cubic PbTiO3 (Pm-3m) was studied in r2SCAN, where its calculated band gap equals 1.90 eV. In the lab, SnO2 (rutile, P42/mnm) shows a band gap of 3.62 eV (298 K). tin dioxide (P42/nmc) was studied in PBE, where its calculated band gap equals 0.99 eV.